First-principles data

formula  system  theory  remark  result
hydroxylated α-cristobalite SiO2(101) (single silanols, 4.9 OH/nm²)  reaction O-SiHCl2* + H2 → O-SiH2Cl* + HCl (co-reactant's ligand exchange; following O-H* + SiHCl3 → O-SiHCl2* + HCl; the grafted Si is bonded to one O of the surface), 1.63 nm² cell  HSE06-D3(BJ)//r2SCAN+rVV10 with a ωB97M-V cluster correction  r2SCAN+rVV10 missed its lab check on barriers  reaction barrier with respect to the adsorbed initial state 2.19 eV; ΔE_TS (vs. separated reactants) 2.12 eV; transition-state energy relative to the adsorbed products 1.31 eV
Si(100)-(2×1):H with one H per dimer atom  etch step (*Si)2(*SiH)Si• + SF4(g) → (*Si)2(*SiH)SiF + SF3(g) (the dangling bond taking F from SF4), 1.18 nm² cell  HSE06-D3(BJ)//r2SCAN+rVV10  this method missed its lab check on barriers; semilocal DFT tends to lower or remove radicals' barriers  activation energy E_a with respect to the adsorbed reactant state 0.58 eV; ΔE_TS vs. isolated reactants 0.11 eV
Ge(100)-(2×1):F with one F per dimer atom  etch step (*Ge)GeF3 + H2O(g) → *GeH + GeF3(OH)(g) (H2O breaking the last Ge-Ge back bond; once the site has reacted with 2 F2), 1.28 nm² cell  HSE06-D3(BJ)//r2SCAN+rVV10 with a ωB97M-V cluster correction  r2SCAN+rVV10 missed its lab check on barriers; a barrierless path may exist; a higher saddle may lie on the way; other bonds change too; the saddle covers only a later part of the step  activation energy E_a with respect to the adsorbed reactant state 1.73 eV; ΔE_TS vs. isolated reactants 0.86 eV
amorphous Si3N4 with 4.3 NH2 and 4.3 NH per nm²  etch step (*N)2SiF2 + HF(g) + HF(g) → (*N)SiF3 + *NH + HF(g) (HF breaking the Si-N back bond, with a second HF as the proton's relay; once the site has reacted with 1 HF), at the Si that starts bonded to F at 1.59, F at 1.60, N at 1.71 and N at 1.73 Å, whose 1.71 Å bond breaks, 1.16 nm² cell  RPBE//r2SCAN+rVV10  r2SCAN+rVV10 missed its lab check on barriers; a higher saddle may lie on the way; a proton is already shared or passed in the adsorbed state; its edge-sharing tetrahedra may be unusually reactive; one patch of a glass that a learned potential made; one site of one small amorphous model; the surface is metastable, as it has a lower form  activation energy E_a with respect to the adsorbed reactant state 1.18 eV